Calculated properties

- reaction chd* → cyclo[CH2CHCHCHCHCH]* + H* on Mo(110) precovered with 2.9 (CH3)3CN per nm², 1.75 nm² cell, chd: 1,3-cyclohexadiene: harmonic transition-state theory on RPBE//rev-vdW-DF2 (remark: any barrier to entering the layer is left out; may be too fast, as any rise to the separated fragments isn't counted) log10(reaction probability per collision from the gas) at 300 °C, site blocking by the layer ignored -19.1
- Al(CH3)2Cl* dissociation into Al(CH3)2* and Cl* on Al-terminated Al3Ti(110) with 6.4 preadsorbed I atoms per nm², surface cell area 1.4 nm²: harmonic transition-state theory on rev-vdW-DF2 (remark: this method missed its lab check on clean surfaces' barriers; the layer has a lower arrangement that the search missed; the saddle has no imaginary mode on a rigid slab; the surface itself rearranges; counts from the reactant's rearranged layer; the top may be too high, as its layer is in a higher form than the reactant's; may be too fast, as any rise to the separated fragments isn't counted) log10(reaction probability per collision from the gas) at 300 °C, site blocking by the layer ignored -8.2
- bare GaN(10-10) surface with no adsorbates, band of the antisymmetric deformation of CH3 bonded to N (mixed with the umbrella of CH3 bonded to N; the lower in wavenumber of 2 such; 2 modes per cell) at the reacting site after the step SiMe3(NMe2) → SiMe3* + NMe2*, cell area 1.0 nm²: r2SCAN+rVV10 (remark: the product may have lower forms) harmonic wavenumber of the lowest mode in the band 1430 1/cm, position of the band's highest-lying mode in the harmonic approximation 1434 1/cm
- chlorine-terminated silicon (111) with one Si-Cl bond per top-layer atom, etch step (*Si)3SiCl + H2O(g) → (*Si)3Si(OH) + HCl(g) (H2O replacing Cl), 1.15 nm² surface cell: RPBE//r2SCAN+rVV10 (remark: not checked against measurements) ΔE_ads prior to reaction (< 0 when bound) 0.05 eV, overall reaction energy (isolated reactants to isolated products) 0.02 eV, energy of the adsorbed products relative to the separated reactants 0.00 eV, desorption energy of the gas-phase product 0.02 eV